{"compound": "lanthanum beryllium nickel oxide (La2BeNiO5)", "space_group": "Imma", "method": "r2SCAN+U", "ΔH_f [eV per atom]": -3.0}
{"compound": "Y-Pd-Tl compound YPdTl", "space_group": "P-62m", "method": "r²SCAN", "density [g/cm^3]": 9.99, "atomisation energy per atom [eV per atom]": 4.16, "DOS at the Fermi level [per eV per atom]": 0.748}